Calculated properties

| crystal | symmetry | case | method | remark | result | experiment |
|---|---|---|---|---|---|---|
| FeNi12In3 | P4/mmm | - | r2SCAN+SOC | - | MCA constant -0.088 MJ/m³; MCA energy -0.018 meV per magnetic atom | - |
| CaIrCuSi2 | I-4m2 | - | r2SCAN meta-GGA | - | magnitude of e²qQ/h at the Ir site 264 MHz; Ir NQR frequency ν_NQR (highest line) 132 MHz | - |
| CoRh6Pt2 | C2/m | - | r2SCAN+SOC | - | mL(Co) with the spin axis along [0.05 0 1] 0.085 μB; mL(Pt) with the spin axis along [0.05 0 1] 0.009 μB; Pt orbital magnetic moment (spin quantization axis along b) 0.013 μB | - |
| Ba4AuO | I41/a | - | r2SCAN meta-GGA | - | total DOS at the Fermi energy calculated with SOC 0.45 per eV per atom | - |
| Y3RhPt2Zn3 | P-62m | - | r2SCAN meta-GGA | - | main component Vzz of the EFG tensor at Pt 23.0 ×10²¹ V/m²; quadrupole asymmetry parameter for platinum 0.00 | - |
| NbFeCoIr | Pmmm | - | r2SCAN meta-GGA | - | magnitude of e²qQ/h at the Ir site 162 MHz; Ir NQR frequency ν_NQR (highest line) 83.3 MHz | - |
| MnFe3Al4 | P4/mmm | - | r2SCAN+SOC | - | MCA constant -0.69 MJ/m³; MCA energy -0.11 meV per magnetic atom | - |
| film of iridium(001) on silica(111) (α-cristobalite structure) | - | - | r2SCAN+rVV10 | this method failed a lab check: a work of adhesion's change between two substrates | interface separation energy 0.31 J m⁻²; adhesion energy Wad (capped at twice the metal's surface energy) 0.31 J m⁻²; contact angle (CA) 156 degrees | - |
| Na3PbCe2S6 | C2/m | - | r2SCAN meta-GGA | - | total density of states (TDOS) at EF 0.88 per eV per atom; bare electronic specific heat coefficient γ 24.7 mJ/(mol K²) | - |
| Sr2Si5N8 | Pmn21 | - | r2SCAN meta-GGA | signs depend on the cell's orientation | SHG coefficient d33 0.12 pm/V | - |
| MnAl2WO8 | Cmmm | - | r2SCAN+SOC | - | MCA constant 0.033 MJ/m³; MCA energy 0.024 meV per magnetic atom | - |
| RbCoF3 | Cmcm | - | HSE06 hybrid DFT | - | max abs(m) in Co atomic spheres 2.65 μB | RbCoF3 (phase not stated): ordered moment = 3 μB (for Co, 4.2 K) |
| Ca6ON2F3 | C2/m | - | r2SCAN meta-GGA | - | [101] hole mass 3.5 m₀; mh* along b 9.3 m₀; [10−1] hole mass 28 m₀ | - |
| TaMnIrPt | Pmmm | - | r2SCAN meta-GGA | - | main component Vzz of the EFG tensor at Ta 4.00 ×10²¹ V/m²; quadrupole asymmetry parameter for tantalum 0.63; magnitude of e²qQ/h at the Ta site 307 MHz; Ta NQR frequency ν_NQR (highest line) 62.9 MHz | - |
| Na | Im-3m | - | AM05 | - | longitudinal velocity of sound 3.30 km s⁻¹; transverse sound velocity vt 1.65 km s⁻¹; Debye temperature θD 151 K | longitudinal speed of sound = 3310 m/s (bcc), transverse speed of sound = 1620 m/s, Debye temperature = 156 K (calorimetric, limit T to 0 K) |
| SrInAsO | P63mc | - | r2SCAN+SOC | - | intrinsic Seebeck coefficient at 600 K -560 uV/K | - |
| ordered W0.5Mo0.5Co3 | Pmm2 | - | r2SCAN+SOC | - | W orbital moment for magnetization along the c axis 0.014 μB; W orbital magnetic moment (spin quantization axis along b) 0.001 μB | - |
| Ba2TiSnO6 | Fm-3m | Fe on Sn's site | r2SCAN with HSE06 band edges | further charges may be stable | unpaired electron number in the q = 0 state 4 | - |
| NaYO2 | C2/c | electron carriers | HSE06+SOC | - | maximum power factor per unit relaxation time (PF/τ) for Seebeck magnitudes ≥ 100 μV/K at 300 K 6.7 ×10¹⁰ W/(m K² s) | - |
| Ca2Ge | Pnma | free holes | HSE06+SOC | - | Seebeck coefficient S at T = 300 K and doping concentration 1e+21 cm⁻³ 18 uV/K | - |
| Ti2Pt2InSb | I-42d | - | HSE06+SOC | - | intrinsic Seebeck coefficient at 600 K with DOS scattering -68 uV/K; intrinsic Seebeck coefficient at 900 K with DOS scattering -62 uV/K | - |
| V2MoRh | P4/mmm | - | r2SCAN meta-GGA | - | Curie temperature (Tc) 70 K; magnetic transition temperature (MFA) 89 K; Curie-Weiss temperature θCW 89 K | - |
| Ag8Au2Zn3 | P-1 | 197Au Mössbauer spectrum | r2SCAN meta-GGA | - | quadrupolar splitting for Au 0.93 mm/s; main component Vzz of the EFG tensor at Au 8.18 ×10²¹ V/m²; quadrupole asymmetry parameter for gold 0.67 | - |
| C4H10CuIN2 | C2/m | free holes | HSE06+SOC | - | Seebeck coefficient S at T = 900 K and doping concentration 1e+18 cm⁻³ 744 uV/K; Seebeck coefficient S at T = 900 K and doping concentration 1e+19 cm⁻³ 545 uV/K; Seebeck coefficient S at T = 900 K and doping concentration 1e+20 cm⁻³ 346 uV/K; Seebeck coefficient S at T = 900 K and doping concentration 1e+21 cm⁻³ 145 uV/K | - |